First-principles data

According to HISS, AgCuNiSn(10-10) (R-3m) (3.8 Å thin film) (remark: doubtful: it includes the strain energy of another functional's geometry) has a surface energy of 1.18 J/m².